zinc-blende InP (F-43m), Fe on In's site, net spin 5 μB at charge 0 and 4 μB at charge -1 by HSE06 (remark: this level is far from its measurements; such energies were too low in their lab check) → vertical optical emission energy, conduction band to defect, charge 0 before capture 0.64 eV, vertical photoionization energy for electron emission from charge state -1 0.89 eV, classical (Franck-Condon) emission energy for radiative hole capture at charge -1 0.46 eV, vertical optical ionization energy, hole to the valence band, initial charge state 0 0.71 eV
As-doped Si3Ge (P-4m2, 1.56% of Ge sites substituted, 1.9×10²⁰ cm⁻³), ordered alloy phase, periodic dopants in the neutral charge state, undoped r2SCAN lattice vectors, spin-orbit effects omitted by TASK on r2SCAN geometries (remark: the same calculation in HSE06 missed its lab check) → m*_e,opt of the undoped host in the RBA at matched carrier density 0.446 m0, rigid-band unscreened plasma energy of the pristine host at equal electron density 0.763 eV
zinc-blende AlAs (F-43m), Ca on Al's site by HSE06 (remark: not checked against measurements) → emission linewidth at 300 K for electron capture by the 0 charge state 0.35 eV
dissociation of CH3CH2CH3* into CH3CH2CH2* and H* on N-terminated ε-TaN(10-11) by RPBE//rev-vdW-DF2 (remark: not checked against measurements) → reaction energy at infinite separation of the adsorbed species -0.59 eV
monoclinic ZrO2 (P21/c), Al on Zr's site, net spin 1 μB at charge 0 and 0 μB at charge -1 by DD-r2SCAN + one-dimensional multiphonon theory with HSE06 coupling (remark: the same atoms are lower as another defect; the host also self-traps holes; from an extrapolated curve; near or past the s-wave limit, so it only shows fast capture; such values missed their lab check badly, and real capture can be far faster) → direct MPE hole capture cross section at 300 K (initial charge -1) 8.5e-13 cm²
amorphous-phase AlOF, reaction AlCl* + F* + HCl(g) → AlCl2* + HF(g) at a top Al atom (originally bonded to 4 F and 2 O), with surface reconstruction, 1.39 nm² surface cell by r2SCAN+rVV10 (remark: not checked against measurements; a state may be metastable; one site of one small amorphous model) → reaction energy of the ligand's uptake 0.46 eV
4-layer stack of H-MoTe2 in AbA BaB AcA CaC stacking, stacking listed bottom to top, anions in uppercase by HSE06 on r2SCAN+rVV10 geometries (remark: not checked against measurements) → calculated bandgap 1.33 eV
Hf in place of one Si atom in the top plane of the Ru/Si-terminated CsCl-type RuSi(110) surface by rev-vdW-DF2 → h_Hf above the clean-surface top atomic plane 0.19 angstrom, off-centre displacement of the hafnium atom 0.19 angstrom, Hf–Ru nearest-neighbour distance 2.68 angstrom, Hf–Si nearest-neighbour distance 2.89 angstrom, Bader charge on Hf 1.42 e, maximum displacement of the host atoms 0.16 angstrom